DFT results

Formula	Symmetry	Method	Remark	Result	experiment
Li2ZnSi	P6_3/mmc	DFT-r2SCAN	-	formation energy from the elements -0.32 eV per atom	-
ThGe2As4	Cccm	DFT-r2SCAN	-	crystallographic density D_x 6.51 g/cc; cohesive energy (E_coh) 4.04 eV per atom; electronic DOS g(E_F) 0.081 per eV per atom	-
Pb2DyTaO6	C2/c	DFT-HSE06	4f levels left out	computed band-gap energy 3.71 eV	-
LaNi2	Cmmm	DFT-r2SCAN	-	formation energy from the elements -0.26 eV per atom	LaNi2 (phase not stated): formation enthalpy -59.9 kJ/mol
Hf2TlC	P6_3/mmc	DFT-r2SCAN	-	phonon-limited resistivity at 300 K along the most conductive direction (r2SCAN) 8.75 μΩ-cm; resistivity anisotropy ρ_max/ρ_min (r2SCAN) 6.28; ρ_ph(77 K) from Ziman's formula with r2SCAN 1.97 μΩ-cm; temperature coefficient of the phonon-limited resistivity at 300 K in r2SCAN 0.38 % per K; Drude scattering time τ at 300 K 23.0 fs; r2SCAN plasma frequency 4.18 eV	-
PbFCl-type strontium fluorobromide	-	DFT-r2SCAN	-	isochoric thermal pressure coefficient γ_V at 300 K from r²SCAN 2.66 MPa/K	-
AgAsS2	Cmc21	DFT-HSE06	-	computed smallest direct band-gap energy E_g,dir 1.51 eV	AgAsS2 (phase not stated): smallest direct gap 2.14 eV (293 K, photoconductivity spectral maximum)
NaYCu2O4	P4/mmm	DFT-PBEsol	-	crystallographic density D_x 5.50 g/cc; electronic DOS g(E_F) 0.19 per eV per atom	-
Rh3Be	P4/mmm	DFT-r2SCAN	-	crystallographic density D_x 10.83 g/cc; energy relative to the most stable decomposition products 32 meV atom⁻¹; electronic DOS g(E_F) 1.02 per eV per atom	-
Cd3SiO5 (tricadmium silicate)	P-43m	DFT-r2SCAN	-	computed smallest direct band-gap energy E_g,dir 1.65 eV	-
Ba3Ag2	I4/mmm	DFT-r2SCAN	-	volume per atom 39.9 Å^3/atom	-
Heusler LuNi2Sn	-	phonons alone in r²SCAN, at 300 K	-	electron MFP at 300 K 3.3 nm	-